{"compound": "Ga₅N₃PAs", "space_group": "No. 44", "method": "r2SCAN meta-GGA", "DOS within ~0.2 eV of E_F [states/eV per atom]": 0.059}
{"compound": "TiNi₄Al₅", "space_group": "No. 123", "system": "-2% biaxial strain in the (001) plane", "method": "r2SCAN meta-GGA", "lattice parameter along the a axis [Å]": 2.801, "unit-cell parameter c [Å]": 15.76, "mass density [g/cm^3]": 5.607, "mean distance to the closest neighbouring atom [Å]": 2.498, "minimum first-shell coordination distance d_min of Al [Å]": 2.463, "d_max from Al to its first coordination shell [Å]": 2.468}